Calculated properties

- gaseous cod, name: 1,5-cyclooctadiene: binary-encounter-Bethe (BEB) theory on Hartree-Fock orbitals with an ωB97M-V threshold (remark: not checked against measurements) k_ion (Maxwellian electrons, kBT = 2 eV) 5.4e-16 m³/s, k_ion (Maxwellian electrons, kBT = 3 eV) 4e-15 m³/s, k_ion (Maxwellian electrons, kBT = 5 eV) 2.5e-14 m³/s, k_ion (Maxwellian electrons, kBT = 10 eV) 1.3e-13 m³/s
- gaseous MgEt(OH), name: ethyl(hydroxo)magnesium: binary-encounter-Bethe (BEB) theory on Hartree-Fock orbitals with an ωB97M-V threshold (remark: not checked against measurements) k_ion (Maxwellian electrons, kBT = 2 eV) 3.4e-16 m³/s, k_ion (Maxwellian electrons, kBT = 3 eV) 2.5e-15 m³/s, k_ion (Maxwellian electrons, kBT = 5 eV) 1.5e-14 m³/s, k_ion (Maxwellian electrons, kBT = 10 eV) 7.5e-14 m³/s
- gaseous Hf(NEt2), name: (diethylamido)hafnium: binary-encounter-Bethe (BEB) theory on Hartree-Fock orbitals with an ωB97M-V threshold (remark: not checked against measurements; Hartree-Fock's electronic state may differ from DFT's) k_ion (Maxwellian electrons, kBT = 2 eV) 3.2e-15 m³/s, k_ion (Maxwellian electrons, kBT = 3 eV) 1.3e-14 m³/s, k_ion (Maxwellian electrons, kBT = 5 eV) 4.9e-14 m³/s, k_ion (Maxwellian electrons, kBT = 10 eV) 1.8e-13 m³/s
- gaseous SiOCl(OH), name: chloro(hydroxo)oxosilicon: binary-encounter-Bethe (BEB) theory on Hartree-Fock orbitals with an ωB97M-V threshold (remark: not checked against measurements) k_ion (Maxwellian electrons, kBT = 2 eV) 1.1e-16 m³/s, k_ion (Maxwellian electrons, kBT = 3 eV) 1.1e-15 m³/s, k_ion (Maxwellian electrons, kBT = 5 eV) 8.5e-15 m³/s, k_ion (Maxwellian electrons, kBT = 10 eV) 5.1e-14 m³/s
- gaseous TeMe(NCO), name: (isocyanato)(methyl)tellurium: binary-encounter-Bethe (BEB) theory on Hartree-Fock orbitals with an ωB97M-V threshold (remark: not checked against measurements) k_ion (Maxwellian electrons, kBT = 2 eV) 5.8e-16 m³/s, k_ion (Maxwellian electrons, kBT = 3 eV) 3.5e-15 m³/s, k_ion (Maxwellian electrons, kBT = 5 eV) 1.9e-14 m³/s, k_ion (Maxwellian electrons, kBT = 10 eV) 8.6e-14 m³/s
- gaseous SnBr2I, name: dibromoiodotin: binary-encounter-Bethe (BEB) theory on Hartree-Fock orbitals with an ωB97M-V threshold (remark: not checked against measurements) k_ion (Maxwellian electrons, kBT = 2 eV) 6.3e-16 m³/s, k_ion (Maxwellian electrons, kBT = 3 eV) 5e-15 m³/s, k_ion (Maxwellian electrons, kBT = 5 eV) 3e-14 m³/s, k_ion (Maxwellian electrons, kBT = 10 eV) 1.4e-13 m³/s
- gaseous AlMe(Me-amd), name: (N,N'-dimethylacetamidinato)(methyl)aluminium: binary-encounter-Bethe (BEB) theory on Hartree-Fock orbitals with an ωB97M-V threshold (remark: not checked against measurements) k_ion (Maxwellian electrons, kBT = 2 eV) 2.1e-15 m³/s, k_ion (Maxwellian electrons, kBT = 3 eV) 8.7e-15 m³/s, k_ion (Maxwellian electrons, kBT = 5 eV) 3.7e-14 m³/s, k_ion (Maxwellian electrons, kBT = 10 eV) 1.6e-13 m³/s
- gaseous O2, name: oxygen: binary-encounter-Bethe (BEB) theory on Hartree-Fock orbitals with an ωB97M-V threshold (remark: not checked against measurements; its ionization threshold is unsure) k_ion (Maxwellian electrons, kBT = 2 eV) 1.3e-17 m³/s, k_ion (Maxwellian electrons, kBT = 3 eV) 1.7e-16 m³/s, k_ion (Maxwellian electrons, kBT = 5 eV) 1.6e-15 m³/s, k_ion (Maxwellian electrons, kBT = 10 eV) 1.2e-14 m³/s
- gaseous FeCl2(CO)2, name: dicarbonyldichloroiron: binary-encounter-Bethe (BEB) theory on Hartree-Fock orbitals with an ωB97M-V threshold (remark: not checked against measurements; Hartree-Fock's electronic state may differ from DFT's) k_ion (Maxwellian electrons, kBT = 2 eV) 3.2e-16 m³/s, k_ion (Maxwellian electrons, kBT = 3 eV) 2.7e-15 m³/s, k_ion (Maxwellian electrons, kBT = 5 eV) 1.7e-14 m³/s, k_ion (Maxwellian electrons, kBT = 10 eV) 9.1e-14 m³/s
- gaseous Cr(CO)3, name: tricarbonylchromium: binary-encounter-Bethe (BEB) theory on Hartree-Fock orbitals with an ωB97M-V threshold (remark: not checked against measurements; Hartree-Fock's electronic state may differ from DFT's; a ground state's spin is unsure) k_ion (Maxwellian electrons, kBT = 2 eV) 8e-16 m³/s, k_ion (Maxwellian electrons, kBT = 3 eV) 3.6e-15 m³/s, k_ion (Maxwellian electrons, kBT = 5 eV) 1.6e-14 m³/s, k_ion (Maxwellian electrons, kBT = 10 eV) 7.2e-14 m³/s
- gaseous nHexNH2, name: hexylamine: binary-encounter-Bethe (BEB) theory on Hartree-Fock orbitals with an ωB97M-V threshold (remark: not checked against measurements) k_ion (Maxwellian electrons, kBT = 2 eV) 3e-16 m³/s, k_ion (Maxwellian electrons, kBT = 3 eV) 2.7e-15 m³/s, k_ion (Maxwellian electrons, kBT = 5 eV) 2e-14 m³/s, k_ion (Maxwellian electrons, kBT = 10 eV) 1.2e-13 m³/s
- gaseous Sc(NH2)2, name: diamidoscandium: binary-encounter-Bethe (BEB) theory on Hartree-Fock orbitals with an ωB97M-V threshold (remark: not checked against measurements; Hartree-Fock's electronic state may differ from DFT's) k_ion (Maxwellian electrons, kBT = 2 eV) 1.8e-15 m³/s, k_ion (Maxwellian electrons, kBT = 3 eV) 7e-15 m³/s, k_ion (Maxwellian electrons, kBT = 5 eV) 2.6e-14 m³/s, k_ion (Maxwellian electrons, kBT = 10 eV) 9.1e-14 m³/s